Computed values

In experiments on Ar (Fm-3m), the exciton binding energy is 2.36 eV (fcc, Wannier series Rydberg, fitted for n >= 2) and the refractive index is 1.29 (solid, at 488 nm, 60 K). According to HSE06+BSE, fcc argon (remark: doubtful: the result may owe much to the strain of another method's geometry) has an Eb (lowest direct exciton) of 2.520 eV and a n at 589 nm including e–h interaction of 1.388. In the lab, InN (wurtzite, P63mc) shows a band gap of 0.67 eV (300 K). According to HSEsol, rock salt indium nitride (Fm-3m, No. 225) has a theoretical electronic band gap of 0.93 eV. At the evGW0@PBEsol level, ordered W0.5Mo0.5AsBr (P3m1, No. 156) (+1% biaxial strain in the (0001) plane) shows a theoretical electronic band gap of 0.85 eV. According to HSE, Ag6CaGe2 (P4/mmm, No. 123) (+2% biaxial strain in the (001) plane) has a theoretical electronic band gap of 0.00 eV.